DFT results

Formula	Case	Method	Remark	¹⁷O C_Q [MHz]
amorphous InGaZnO4 of low density (5.24 g/cm³)	O atom (bonded to 1 Ga and 2 Zn; to 1 Ga and 3 Zn without the defect; 3.20 Å from the defect) at an O vacancy holding two H (charge 0; as two H on metals; the missing O was bonded to 2 Ga and 1 Zn; nearest metals Zn at 1.7 Å, Ga at 2.0 Å, Ga at 2.7 Å, Zn at 2.8 Å and Zn at 3.5 Å)	HSE06 on r²SCAN geometries	such values missed their lab check; a learned potential made the glass; includes a lasting rearrangement of the glass	4.45